Compound, Space group, Method, Result
YMn2B6, Immm, DFT-r2SCAN, shear elastic modulus 179 GPa; Young modulus 416 GPa
GdCrO3, Pnma, DFT-r2SCAN, IR intensity of the strongest mode 725 km/mol per formula unit; total integrated infrared absorption intensity per unit volume 83.39 km/mol per Å³; IR intensity ratio I_max/ΣI 16 %; ω_max(Γ) without LO-TO splitting 704 1/cm
LaMgCu2, P6_3/mmc, DFT-r2SCAN, width of the energy window where the principal components of Re ε differ in sign 0.00 eV; chroma 8; CIE 1976 lightness (L*) 80; redness (a*) 6; b* 6; minimum plasma energy over polarizations 3.10 eV
TiVB2, Amm2, DFT-r2SCAN, mean atomic volume 9.7 Å^3/atom